Simulation summary

With HSE, we obtain for the carbon–fluorine complex (C_O–F_i) in bixbyite indium oxide [Ia-3] (remark: C_O–F_i(+2) can rearrange into a lower defect; at or just beyond a band edge in HSE06) a transition level ε(2+/0) measured from the VBM of 2.92 eV and a transition level ε(2+/0) measured down from the CBM of -0.32 eV.
Calculations on a substitutional nitrogen impurity at the tellurium site (N_Te) in CdAg2SiTeSe3 [Cm] with r2SCAN+rVV10 with HSE06 band edges yield an acceptor ionization energy (0/−) of 0.10 eV and a transition level ε(0/−) measured down from the CBM of 1.11 eV.
Calculations on the (100) face of GaBi2O5 [C2/c] (terminated by a half-occupied layer of O over Bi and, on the other side, terminated by a half-occupied layer of O over O and Bi) with r²SCAN yield an averaged surface energy E_surf of 0.61 J m-2 and a half the trace of the mean surface stress tensor (tensile positive) of 0.8 N/m.
Calculations on Ga on Ge's site next to interstitial H in diamond-cubic Ge [Fd-3m] with HSE yield an E_bind (positive = bound) for Fermi energy at the valence band edge of 0.69 eV, an E_bind (positive = bound) for Fermi energy at mid-gap of 0.69 eV, an E_bind (positive = bound) for Fermi energy at the conduction band edge of 0.09 eV and an E_bind (positive = bound) for neutral defects of 1.35 eV.
Calculations on antisite platinum on the zinc sublattice (Pt_Zn) in double perovskite PtZnLa2O6 with r2SCAN with HSE06 band edges (remark: further charges may be stable) yield an emission bandwidth at 300 K for hole capture by a center of charge +1 of 0.48 eV.
Calculations on the (010) face of potassium tetrachlorozincate [Pna21] (terminated by K over 2 Cl, from the bulk band edges) with r2SCAN+rVV10 yield an EA of 1.52 eV.
Calculations on a gallium vacancy (V_Ga) in GaCd2AgSe4 [I-42m] with r2SCAN+rVV10 with HSE06 band edges (remark: further charges may be stable) yield a ZPL for capture of a valence-band hole (initial charge state -1) of 0.79 eV, a reorganization energy for hole capture by the q = -1 defect of 0.43 eV, a ⟨ħω⟩ (h⁺ capture, initial q = -1) of 4 meV, a lower limit of the Huang-Rhys parameter for hole capture at q = -1 of 113.9, a classical hole capture barrier (q = -1) of 0.07 eV and a PL band maximum ħω_max for radiative capture of a VBM hole in charge state -1 of 0.36 eV.
Calculations on the (001) face of AlFeMgO4 [P4122] (terminated by a half-occupied layer of Mg over O) with r2SCAN+U yield a surface formation energy of 1.45 J m-2.
With r²SCAN, we obtain for the (100) face of IrSnCuS4 [Imma] (terminated by a half-occupied layer of Sn over S) a surface formation energy of 0.70 J m-2.
With r²SCAN, we obtain for the random-alloy phase of Al0.25Sc0.75F3 [R-3c] a V/N of 13.8 A^3/atom.
Calculations on antisite arsenic on the antimony sublattice (As_Sb) in SbO5As [P212121] with r2SCAN with HSE06 band edges yield a number of unpaired electrons per defect of charge +1 of 1 and a number of unpaired electrons per defect of charge 0 of 0.00.
Calculations on Sr on Hf's site next to Ta on Hf's site in HfO2 [Pca21] with HSE (remark: some electrons of Sr_Hf–Ta_Hf(-5) may be the host's own; Sr_Hf–Ta_Hf(-5) may not be converged; some electrons of Sr_Hf–Ta_Hf(-6) may be the host's own; Sr_Hf–Ta_Hf(-6) may not be converged) yield a transition level ε(5−/6−) measured from the VBM of 5.92 eV and a transition level ε(5−/6−) measured down from the CBM of 0.17 eV.
With HSE, we obtain for the (0001) face of dolomite-type SrSnB2O6 [R-3] (terminated by a half-occupied layer of Sr over BO3, from the bulk band edges) an EA of -0.53 eV.
Calculations on the (10-11) face of InY3O6 [R-3] (terminated by a half-occupied layer of In over YO) with r²SCAN yield a filled surface-state level above Ev of 1.03 eV, a lowest empty surface level below the bottom of the conduction band of 2.48 eV and a tensile surface stress τ averaged over in-plane directions of -1.3 N/m.
Calculations on antisite phosphorus on the silicon sublattice (P_Si) in defect zinc blende Si3P4 (in the growth that favours it most) with r2SCAN with HSE06 band edges (remark: further charges may be stable) yield a midgap formation energy of 0.69 eV.
Calculations on the (001) face of AgSr [Pnma] (terminated by a half-occupied layer of AgSr over AgSr) with r²SCAN yield a tensile surface stress τ averaged over in-plane directions of 0.3 N/m.